Calculated properties

formula  space group  system  theory  result
Y3Au  Pnma  (010) surface, ending in Y over YAu  r²SCAN  outer atoms move out from slab middle (Y) -0.22 Å
Sr2LaSbO6  P21/c  (010) surface, ending in O over O and SrO  r²SCAN  outer atoms move out from slab middle (O) -0.43 Å
tetragonal DyOs2Si2(001)  I4/mmm, tetragonal  terminated by a half layer of Dy over Si  r²SCAN  outer atoms move out from slab middle (Dy) -0.45 Å
Ta3AlC  Cmcm  (010) surface, ending in Al over 2 Ta  r²SCAN  outer atoms move out from slab middle (Al) 0.03 Å
trigonal Mg2CdO3(10-12)  P-3m1, trigonal  terminated by Mg2CdO3 over Mg2CdO3  r²SCAN  outer atoms move out from slab middle (Mg) -0.10 Å; outer atoms move out from slab middle (Cd) 0.13 Å
CaBe2Ge2-type UCo2P2(001)  -  terminated by a half layer of P over Co  r²SCAN  outer atoms move out from slab middle (P) -0.26 Å
tetragonal La3Co2B2N3(110)  I4/mmm, tetragonal  terminated by a half layer of Co over La3B2N3  r²SCAN  outer atoms move out from slab middle (Co) -0.27 Å
tetragonal Fe6GaGe(112)  P4/mmm, tetragonal  terminated by Fe6GaGe over Fe6GaGe  r²SCAN  outer atoms move out from slab middle (Fe) -0.06 Å; outer atoms move out from slab middle (Ga) 0.27 Å; outer atoms move out from slab middle (Ge) 0.26 Å
rhombohedral CaHf4S8(0001)  R-3m, rhombohedral  terminated by a half layer of Ca over 4 S  r²SCAN  outer atoms move out from slab middle (Ca) -0.35 Å
orthorhombic V3SiC(130)  Cmcm, orthorhombic  terminated by Si over V  r²SCAN  outer atoms move out from slab middle (Si) 0.07 Å
tetragonal LiBa2N(110)  P4_2/nmc, tetragonal  terminated by Ba over N  r2SCAN+rVV10  outer atoms move out from slab middle (Ba) 0.17 Å
orthorhombic Mn3Al2B2(061)  Cmmm, orthorhombic  terminated by B over Mn  r²SCAN  outer atoms move out from slab middle (B) -0.18 Å
BiCu2O4  I41/a  (110) surface, ending in half a plane of Bi over O  r²SCAN  outer atoms move out from slab middle (Bi) -0.23 Å
trigonal CsCu3S2(0001)  P-3m1, trigonal  terminated by a half layer of Cs over S  r2SCAN+rVV10  outer atoms move out from slab middle (Cs) -0.42 Å
Sc2IrO6  P42/mnm  (001) surface, ending in Sc over 2 O  r²SCAN  outer atoms move out from slab middle (Sc) -0.21 Å
rock salt ScSe(110)  Fm-3m, cubic  terminated by a half layer of ScSe over ScSe  r²SCAN  outer atoms move out from slab middle (Sc) -0.42 Å; outer atoms move out from slab middle (Se) 0.14 Å